DFT results

| compound | space group | theory | remark | energy of mixing from K2PtTe2 and K2PtSe2 in the Immm structure [meV/atom] |
|---|---|---|---|---|
| K2PtTeSe | C2/m | PBE0 | doubtful: it includes the strain energy of another functional's geometry | 16.30 |